YScGa (P4/nmm), neutral gallium antisite on the scandium site, 24 atoms per supercell, pure elements as reference | GAM (remark: doubtful: it includes the strain energy of another functional's geometry) | formation enthalpy: -0.79 eV